DFT-HSE06 gives a F(i) center in ordered ZnSe0.25S0.75 (P-43m) (atomically ordered alloy) a nearest-neighbor F-Zn distance (charge state +1) of 1.97 Å.